r2SCAN predicts that K₂Te₅ [C2/m] has a ρ of 4.46 g/cm3, a decomposition energy (negative if stable) of -14 meV per atom and a cohesive energy (E_coh) of 2.49 eV/atom. r2SCAN+U predicts that Cu₆GdO₈Cl [Fm3̄m] has a shear modulus of 53 GPa and a Young's modulus of elasticity of 143 GPa. HSE06 predicts that Al₂Cu₂Te₃S [C2] has a calculated energy gap of 2.10 eV. r2SCAN gives the Zr₃Ge₂(201) surface [P4/mbm] a surface energy γ of 1.84 J m⁻². r2SCAN+rVV10 gives Zr₃N₂ [Fddd] a ρ of 6.90 g/cm3, a decomposition energy (negative if stable) of 9 meV per atom, a cohesive energy (E_coh) of 7.17 eV/atom and a density of states at the Fermi level of 0.36 per eV per atom. the study of a defect in DD-RSH-CAM (with r2SCAN+rVV10's lattice and size correction) predicts that a chlorine interstitial defect in hexafluoroethane [C2/m] has an EC − ED (DD-RSH-CAM) of 12.15 eV, a defect acceptor ionization energy EA − EV from DD-RSH-CAM of 9.09 eV and a distance of the deepest charge transition level from the closer band edge, calculated with DD-RSH-CAM of 6.76 eV. r2SCAN predicts that the Pt₃Nb(001) surface [P2₁/m] has a surface energy γ of 1.95 J m⁻². r2SCAN+rVV10 predicts that SnHgAg₂Se₂S₂ [C2] has a magnetic moment per atom of 0.00 μB/atom. r2SCAN+U gives Mn16O3TeF24 [I222] a site magnetic moment (max.) of 4.20 μ_B, a μ0M of 0.00 T and an energy of the lowest non-ferromagnetic order relative to the ferromagnetic state of -25 meV per magnetic atom. r2SCAN gives the MoGdO₄F(110) surface [P2₁/c] a surface energy γ of 0.58 J m⁻². r2SCAN predicts that ReW₃ [Fm3̄m] has a heat of formation of 0.03 eV/atom. r2SCAN+rVV10 gives the GdLi₃Br₆(021) surface [C2] a surface energy γ of 0.26 J m⁻². HSE06, as a correction to r2SCAN+rVV10 gives the NaTlS₂O₈(001) surface [C2/m] (remark: about 2.0 eV more on a face of like energy) an ionization energy I from DFT-HSE06 of 7.17 eV and an electron affinity χ calculated with HSE06 of 3.38 eV. r2SCAN predicts that the Ti₃O(112̄3) surface [P312] has a surface energy γ of 1.95 J m⁻². HSE06+D3 gives SnInCuSe₄ [I4̄] a calculated energy gap of 1.34 eV. Experiment gives SnInCuSe4 (tetragonal) a band gap of 0.71 eV. r2SCAN+U+rVV10 predicts that the Fe₃MnO₅(001) surface [Cmcm] has a surface energy γ of 1.32 J m⁻². HSE06 gives MnMgLi₃N₃ [R3̄] a calculated energy gap of 2.98 eV. r2SCAN predicts that AlGa₂InO₆ [P2₁/m] has a heat of formation of -2.30 eV/atom. HSE06 predicts that Y₂₄La₇CaO₄₈ [R3̄] has a magnetic moment per atom of 0.00 μB/atom. r2SCAN+rVV10 predicts that Bi2In2Se5 [P3m1] has a ρ of 6.56 g/cm3, a decomposition energy (negative if stable) of 13 meV per atom and a cohesive energy (E_coh) of 3.19 eV/atom. r2SCAN gives HfMnPt6 [Fm-3m] a compression modulus of 235 GPa. r2SCAN predicts that PrNi3Sb2 [C2/m] (remark: 4f moments left out; the magnetic order is undecided) has a magnetic moment per atom of 0.03 μB/atom. r2SCAN predicts that La₄SrSi₃O₁₃ [P3̄] has a calculated energy gap of 5.20 eV. PBEsol predicts that Al₄Ta₂C₅ [R3̄m] has an average volume per atom of 11.1 Å³ per atom.